Formula; Space group; Functional; Remark; ΔH_mix relative to Ta₂NbRu (P4/mmm) and V₂NbRu (P4/mmm) [meV per atom]
TaVNbRu; Imma, No. 74; AM05; doubtful: it includes the strain energy of another functional's geometry; 41.49